formula, space group, system, functional, remark, result, expt.
L10 CuAu, -, "(110)-oriented surface, 4.0 Å thick film", PBE, -, density of states N(E) averaged over approximately EF ± 0.2 eV 0.343 states/eV per atom, -
OsSbS, P21/c, "(001) surface, 11.6 Å film", PBE, -, theoretical band gap Eg 0.00 eV, "bulk OsSbS (P21/c): band gap = 1.2 eV (thermal gap, from data above 700 K, resistivity vs temperature)"
CrReO₆, -, sheet, RPBE, doubtful, electron work function 6.36 eV, -
Ag₃Hg, Pm3̄m, -, LDA, -, V/N 16.9 Å3/atom, -
Li2ScAg2, C2/m, -, revPBE, -, density of states N(E) averaged over approximately EF ± 0.2 eV 0.452 states/eV per atom, -
Te₄Se₅, P1, -, SevenNet-l3i5+D3(BJ) (machine-learned potential), doubtful: the cell and its end members may not have kept one structure, mixing energy relative to Te and Se in the P3121 structure -23.42 meV per atom, -
GeSn3Si2N8, Pm, -, PBEsol, -, V/N 13.7 Å3/atom, -
MoNbSSe₃, P3m1, "I substituting for Se (I_Se) (site 1 of 3), 1 in every 12 substituted", optB88-vdW, -, substitution energy E_sub 0.69 eV, -
PtSn₂S₅Se, P3m1, -, LDA, -, theoretical largest spacing between adjacent energy levels near the Fermi level 0.412 eV; theoretical HOMO-LUMO energy gap ΔEHL 0.412 eV, -
Pt₃Pd₅GeSi₇, Pm, -, LDA (VWN), -, density of states N(E) averaged over approximately EF ± 0.4 eV 0.279 states/eV per atom, -
Bi₃SbS₂Te₂Se₂, Cm, -, r2SCAN+rVV10, -, theoretical band gap Eg 0.31 eV, -
CaH4CdO4, P2/m, "sheet, 3 layers", HSE06@PBE, -, electron affinity 1.55 eV, -